First-principles data

rhombohedral AlIn4P3As2 (R3m)
functional: PET-OMat-S (machine-learned potential)
average volume per atom: 26.5 Å³ per atom

tetragonal InLiCs2Cl4 (P4mm), Se on the Cl site (next to 1 Li), 1 in 16
functional: r²SCAN0
calculated electronic gap between occupied and empty levels: 2.640 eV
cell spin magnetic moment: 1 μ_B
maximum spin magnetic moment on a single atom: 0.523 μ_B

orthorhombic ordered Zr0.5Ti0.5O2 (Pmn21), vanadium on the Ti site, 1 in 4
functional: PBE
unit-cell parameter a: 3.946 angstrom
length of lattice vector b: 6.309 angstrom
unit-cell edge length c: 9.222 angstrom
⟨dNN⟩ (dopant site, 5-fold coordination): 1.900 angstrom
change in average atomic volume: -0.661 %

monoclinic ordered MoS0.5Se1.5 (P2/m), atomically thin sheet, 1 layer
functional: HSE06@PBE
calculated bandgap: 2.13 eV

NbZn3, (111) film, about 9 Å thick, with Ir for the outermost Zn
functional: LDA
work function: 5.16 eV

In2GeSiO7 (Cm)
functional: SevenNet-0 (machine-learned potential)
G_Hill: 48.07 GPa
isotropic Young's modulus in the Voigt–Reuss–Hill (VRH) scheme: 128.8 GPa
largest normal-mode wavenumber at the simulation cell's Brillouin-zone center: 1033 1/cm

monoclinic Ti4ZrHf3Si8 (Pm), neutral Si-site vacancy (site 6 of 8), 32-atom cell, from the pure elements
functional: PET-MAD-S 1.6 (machine-learned potential)
formation energy E_f: 2.22 eV

AgAl (R-3m), (11-20) surface, 8.8 Å film
functional: PBE
density of states N(E) averaged over approximately EF ± 0.2 eV: 0.408 states/eV per atom

orthorhombic SnSi5Ge6 (Pmm2), neutral antisite Sn on the Ge sublattice (site 4 of 4), 24-atom cell, from the pure elements
functional: PBE
remark: doubtful: it includes the strain energy of another functional's geometry
formation energy E_f: 0.58 eV

tetragonal thallium tetrafluoroaluminate (TlAlF4) (P4/mmm)
functional: r2SCAN
calculated largest gap near EF: 4.750 eV
calculated electronic gap between occupied and empty levels: 4.750 eV

rhombohedral ordered Ga0.6Al0.4Sb (R3m), (11-20) surface plane, 6.6 Å film
functional: PBE
electron affinity χ: 4.61 eV

tetragonal Nb2SrPbO6 (I-42m)
functional: SevenNet-0 (machine-learned potential)
formation energy from the elements: -2.38 eV/atom

trigonal ordered HgS0.5Se0.5 (P3m1), (11-20) surface plane, 8.5 Å film
functional: RPBE
ionization energy: 5.45 eV

GaIn3Se3S, Pb on the In site (next to 1 In, 1 S and 2 Se) in a sheet, 16.7% Pb
functional: SCAN
work function: 4.80 eV

trigonal ordered Sn0.5Ge0.25Si0.25 (P3m1), In on the Sn site (next to 1 Si and 3 Sn), 6.25% In
functional: r2SCAN
unit-cell parameter a: 4.251 angstrom
unit-cell edge length c: 14.23 angstrom
⟨dNN⟩ (dopant site, 4-fold coordination): 2.696 angstrom
change in average atomic volume: -0.385 %

monoclinic AlGaInBN4 (Pm)
functional: SevenNet-l3i5 (machine-learned potential)
average volume per atom: 10.8 Å³ per atom

monoclinic TaHfTe4 (P2/m), atomically thin sheet, 1 layer
functional: r²SCAN+rVV10
cleavage energy: 0.35 J/m2

zinc-blende ZnSe (F-43m), (110) surface, 12.0 Å film
functional: revPBE+D3(BJ)
remark: doubtful: it includes the strain energy of another functional's geometry
surface energy γ: 0.67 J/m2
experiment: surface energy = 0.6 J/m² ((110) face, fracture energy, fracture experiments)

FeB-type hafnium monosilicide
functional: PW91
remark: doubtful: it includes the strain energy of another functional's geometry
formation energy from the elements: -0.79 eV/atom
experiment: formation enthalpy = -142 kJ/mol, or -0.737 eV/atom (298 K)

β-tritin tetranitride (P63/m), (0001) surface plane, 3.4 Å film
functional: BLYP
calculated min. direct gap: 1.296 eV
experiment: bulk Sn3N4 (γ, spinel, Fd-3m): band gap = 1.6 eV (direct, approximate)

Pb4SnS2Te3 (R-3m)
functional: MACE-MPA-0 (machine-learned potential)
formation energy from the elements: -0.42 eV/atom

tetragonal MgPb2SeTe2 (I4mm), (110) surface plane, 12.6 Å film
functional: r2SCAN
average nearest-neighbor distance: 2.864 angstrom
film thickness t from the outermost nuclear positions: 9.808 angstrom
minimum atomic pair distance r_min: 2.655 angstrom

RhCo (R-3m)
functional: PBE
net spin moment: 1.17 Bohr magnetons per atom

cubic Ag3SbO4 (P-43n)
functional: LDA
average volume per atom: 14.5 Å³ per atom